First-principles data

Within r2SCAN, alpha-cristobalite SiO₂ in P4₁2₁2 is found to have a bulk modulus of 15 GPa. Experimentally, SiO2 (P41212) has a bulk modulus of 16.4 GPa (α-cristobalite, 298 K, adiabatic, Voigt-Reuss-Hill average).
Within r2SCAN, RuIrPd in P3m1 is found to have a bulk modulus of 284 GPa.
Within r2SCAN, Fe₂Rh₅Ir in I4/mmm is found to have a bulk modulus of 255 GPa.
La₂MoO₅ in P4/m was studied in r2SCAN+U, where its bulk modulus equals 130 GPa.
C₆H₁₆Cl₂N₂O₃ in P2₁ was studied in r2SCAN+rVV10, where its bulk modulus equals 20 GPa.
Within r2SCAN, Y₂Ni₃GaGe₄ in P-4m2 is found to have a bulk modulus of 120 GPa.
ilmenite-type LiAsO₃ in R-3 was studied in r2SCAN, where its bulk modulus equals 105 GPa.
Nb2RhIrGe2 in Pm was studied in r2SCAN, where its bulk modulus equals 197 GPa.
ZnCoPdO4 in Imma was studied in r2SCAN+U, where its bulk modulus equals 170 GPa.
Within r2SCAN+rVV10, P₂Se in Cm is found to have a bulk modulus of 21 GPa.
Within r2SCAN+rVV10, Ba₂SrLaSe₄ in P2/m is found to have a bulk modulus of 50 GPa.
YAu₄ZnAl₂ in R-3m was studied in r2SCAN, where its bulk modulus equals 112 GPa.